Calculated properties

According to r2SCAN, a regular Ga atom (as a self-trapping site) near the interface of amorphous Al2O3 on amorphous InGa3Zn2O8 (4.1 Å into the amorphous InGa3Zn2O8 from interface 1, at a site bonded to 4 O) (remark: one site in one model; shallow levels aren't counted) has a stable charge across the gap of amorphous InGa3Zn2O8 of 0.00 e.